Computed values

Zr2C, (001) film, about 9 Å thick, with V for the outermost Zr; DFT (r2SCAN); vacuum work function 4.08 eV
eldfellite (NaFeS₂O₈), Mn_Fe center, 1 in 4; DFT (r2SCAN) (remark: not the ground state); substitutional energy -0.88 eV
Ru₃Ir (1 0 0) surface (Imm2, no. 44), 8.1 Å film; DFT (LDA) (remark: doubtful: it includes the strain energy of another functional's geometry); surface energy γ 4.27 J m-2
Ti2Ni2Zn3 (R-3m), (0001) surface, 12.4 Å film; DFT (PBEsol); density of states N(E) averaged over approximately EF ± 0.2 eV 0.635 states/eV per atom
antifluorite Mg₂Ge (1 1 1) surface, 14.7 Å film; HSE06@PBE; E_vac − E_CBM 2.62 eV
Pt₈Pd, (110)-oriented film, about 12 Å thick ({100} on the underlying cubic axes), with Ru for the outermost Pt; HSE12s; theoretical band-gap energy 0.00 eV
Tl₂LiAgBr₂Cl₂ (Pmm2, no. 25); DFT (PBEsol); volume 27.0 Å³ per atom
Sc₂Mn₃Zn₃Cd (Cm, no. 8); hybrid DFT (HSE06) (remark: doubtful: the cell isn't fully relaxed); volume 15.2 Å³ per atom
Sc3InN2 (P63/mmc); PET-OMAD-S (machine-learned potential); incompressibility 121 GPa
YScAu₂Ga₂ (112̄0) surface (P3̄m1, no. 164), 8.8 Å film; optB88-vdW; density of states N(E) averaged over approximately EF ± 0.2 eV 0.635 states/eV per atom
Sc₃HfSn₂C₂ (P3m1, no. 156); DFT (PBEsol) (remark: without LO-TO splitting); maximum zone-center phonon frequency (no LO-TO splitting) 545 cm⁻¹
Ta2CS2, sheet; r²SCAN+SOC; density of states N(E) averaged over approximately EF ± 0.4 eV 0.255 states/eV per atom
Zr6C2N3O (C2/m); hybrid DFT (HSE06); density of states N(E) averaged over approximately EF ± 0.4 eV 0.218 states/eV per atom; mixing energy relative to Zr₆C₅O and Zr₆N₅O in the C2/m structure -40.44 meV per atom
TiMo6 (Fmmm), (010) surface, 11.1 Å film; DFT (LDA); density of states N(E) averaged over approximately EF ± 0.2 eV 0.872 states/eV per atom
RbMo₃Se₃ (P6₃/m, no. 176); DFT (PBEsol); theoretical band-gap energy 0.00 eV
zinc-blende GaP, Ru_Ga center, 1 in 27; r²SCAN+rVV10 (remark: doubtful); substitutional energy 1.69 eV
SnGe5Se5Te (P3m1), neutral Ge-on-Te antisite, 48-atom cell; DFT (r2SCAN); theoretical HOMO-LUMO gap 0.000 eV
CoCrAs₂ (1 0 0) surface (Pmn2₁, no. 31), 3.5 Å film; DFT (PBEsol); vacuum work function 4.99 eV
CoNi₂ (0001) surface (P3̄m1, no. 164), 6.0 Å film; PBEsol+DMFT; largest paramagnetic-state d-shell local moment at long times 1.116 μ_B; largest instantaneous d-shell magnetic moment 1.699 μ_B; quasiparticle mass enhancement 1/Z 2.897
ZrTe (P-6m2); rev-vdW-DF2; density of states N(E) averaged over approximately EF ± 0.4 eV 0.288 states/eV per atom
In₂AlNAs₂ (I4̄m2, no. 119); DFT (PBEsol); lowest zone-center optical phonon frequency (negative if imaginary) 59.67 cm⁻¹
YbCr₂Si₂ (I4/mmm, no. 139), Ca_Yb center, 1 in 5; DFT (PBEsol); density of states N(E) averaged over approximately EF ± 0.4 eV 2.061 states/eV per atom; degree of spin polarisation around EF 8.89 %; total spin moment per cell 2.074 μ_B; largest local spin magnetic moment μ_spin 0.210 μ_B
Pt₄Zn₃Ga (1 0 0) surface (I4/mmm, no. 139), 4.0 Å film; HISS (remark: doubtful: it includes the strain energy of another functional's geometry); surface energy γ 1.73 J m-2
BaTiO₃ (Amm2, no. 38), S_O center (next to 2 Ti), 1 in 24; DFT (LDA) (remark: doubtful: it includes the strain energy of another functional's geometry); substitutional energy 4.65 eV